Simulation summary

| compound | case | method | remark | result |
|---|---|---|---|---|
| wurtzite AlN with B on 25% of the cation sites, with the dopants filling adjacent basal planes in turn | stress-free, Al36B12N48 cell, lowest unconstrained path found for polarization reversal in 48 formula units | HSE06 on r2SCAN+rVV10 geometries | - | calculated energy band gap (at the transition state) 4.84 eV |
| tetragonal (P42/nmc) ZrO2 with La on 6.25% of the cation sites, Gd on 6.25% of the cation sites and compensating vacancies on 3.12% of the O sites | stress-free, one quasi-random Zr28La2Gd2O62 cell | DFT-HSE06 | not checked against measurements; 4f levels left out | calculated energy band gap (counting any defect levels) 5.54 eV |
| layered hexagonal (held flat) ZnO with Li on 16.7% of the cation sites and B on 16.7% of the cation sites | stress-free, one quasi-random Zn32Li8B8O48 cell | HSE06 on r2SCAN+rVV10 geometries | this method missed its lab check | calculated energy band gap (counting any defect levels) 2.83 eV |
| aluminum and tantalum co-doped tetragonal-phase HfO2 (P42/nmc), at 6.25% and 6.25% of cation sites, respectively | polar-phase (001) in-plane lattice, ε∥ = +2%, this phase in its lowest-energy epitaxial orientation, single quasirandom Hf28Al2Ta2O64 supercell | HSE06 on r2SCAN+rVV10 geometries | not checked against measurements; the tetragonal cell is distorted, and is tetragonal only on average | calculated energy band gap (counting any defect levels) 5.67 eV |
| Sc-doped m-Hf0.5Zr0.5O2 (P21/c), 6.25 cat% Sc, with 1.56% compensating O vacancies | polar-phase (001) in-plane lattice, ε∥ = -1%, this phase in its lowest-energy epitaxial orientation, single quasirandom Hf15Zr15Sc2O63 supercell | HSE06 on r2SCAN+rVV10 geometries | not checked against measurements | calculated energy band gap (counting any defect levels) 5.14 eV |
| polar o-phase of ZrO2 (Pca2_1) with Ge substituting 3.12% of the cations and 3.12% of the O sites left vacant without charge compensation | stress-free, single Zr31GeO62 special quasirandom structure, collective polarization reversal through the nonpolar tetragonal intermediate | HSE06 on r2SCAN+rVV10 geometries | - | calculated energy band gap (at the transition state) 2.33 eV |
| yttrium and tantalum co-doped tetragonal-phase HfO2 (P42/nmc), at 3.12% and 3.12% of cation sites, respectively | zero external stress, random alloy modelled by one Hf30YTaO64 SQS | HSE06 on r2SCAN+rVV10 geometries | not checked against measurements | calculated energy band gap (counting any defect levels) 5.65 eV |
| wurtzite GaN with In on 16.7% of the cation sites | stress-free, one quasi-random Ga40In8N48 cell | HSE06 on r2SCAN+rVV10 geometries | this method missed its lab check | calculated energy band gap (counting any defect levels) 2.63 eV |
| Ca-Ta co-doped wurtzite GaN with 33.3% Ca and 16.7% Ta on the cation sites | zero external stress, random alloy modelled by one Ga24Ca16Ta8N48 SQS | HSE06 on r2SCAN+rVV10 geometries | this method missed its lab check | calculated energy band gap (counting any defect levels) 2.05 eV |
| polar Pca2₁ HfO2 containing Sr on 3.12% of cation sites together with compensating O-site vacancies on 1.56% of O sites | (001) film, -3% epitaxial strain, one Hf31SrO63 SQS supercell | HSE06 on r2SCAN+rVV10 geometries | not checked against measurements | calculated energy band gap (counting any defect levels) 5.41 eV |
| polar Pca2₁ Hf0.5Zr0.5O2 containing Ca on 3.12% of cation sites together with compensating O-site vacancies on 1.56% of O sites | (001) film, +1% biaxial strain, one Zr16Hf15CaO63 SQS, lowest-barrier unconstrained switching path found, 32 f.u. | HSE06 on r2SCAN+rVV10 geometries | - | calculated energy band gap (at the transition state) 5.20 eV |
| layered Ruddlesden-Popper perovskite Sr4Ti3O10 | (001) film clamped to the lattice of SrVO3, space group Cmce | r2SCAN+rVV10 | not checked against measurements | calculated energy band gap 2.46 eV |